FePdSb (space group P4/nmm)
functional: r2SCAN
refractive index at 193 nm: 1.508
extinction coefficient at 193 nm: 2.088

orthorhombic Au₃InSb₂ (space group Cmcm)
functional: PBEsol
remark: doubtful: two programs disagree under PBEsol
refractive index at 193 nm: 0.960

YLuH2O2S2 (space group Pm), +2.4% biaxial strain in the (001) plane
functional: TASK
remark: doubtful
refractive index at 193 nm: 2.454

tetragonal K₂CuAuCl₆ (space group I4/mmm)
functional: PBEsol
refractive index at 193 nm: 1.975
extinction coefficient at 193 nm: 0.360